{"formula": "Nb4Sn2C3", "sg": "P-3m1", "xc": "r2SCAN+rVV10", "volume per atom [Å³/atom]": 14.5}
{"formula": "cubic Mo3Ni20B6", "sg": "Fm-3m", "xc": "PBEsol", "density ρ [g/cc]": 8.97, "decomposition energy (negative if stable) [meV atom⁻¹]": 0, "total DOS at the Fermi energy [per eV per atom]": 0.69}
{"formula": "orthorhombic ZnAlAsS", "sg": "Pmn21", "case": "Cu_Zn", "xc": "the study of a defect (r2SCAN, against HSE06's band edges, with one trapped carrier's self-interaction removed)", "ΔHf of the defect at EF = E_VBM + Eg/2 in its most favorable growth limit [eV]": 0.16}
{"formula": "rhombohedral K4Mo14N21", "sg": "R3", "xc": "r2SCAN", "magnetic moment per atom [μB/atom]": 0.00}